First-principles data

r2SCAN run on InGaZnO₄ in the amorphous phase, O atom (bonded to 2 Ga and 1 Zn; 3.20 Å from the defect) at interstitial H (charge -1; as a hydroxyl; nearest metals Ga at 2.2 Å, Zn at 2.4 Å, Ga at 2.4 Å, In at 2.9 Å and Ga at 3.0 Å) (remark: such values missed their lab check; a learned potential made the glass; metals trap two of the electrons, and in HSE06 such forms are almost never as stable as charge +1; includes a lasting rearrangement of the glass; the sign means little, as η is near 1) finished: electric quadrupole coupling constant C_Q of the O-17 nucleus = -4.08 MHz, EFG asymmetry parameter η = 0.99